Simulation summary

r2SCAN gives Mg2RhPd (Fm-3m) a magnetic moment per atom of 0.00 μB per atom.